## InGa<sub>2</sub>AlO<sub>6</sub> (space group Cm, #8)
SevenNet-0 (machine-learned potential) results
remark: doubtful: the cell and its end members may not have kept one structure
energy of mixing from Ga3AlO6 and In3AlO6 in the Cm structure: -11.43 meV/atom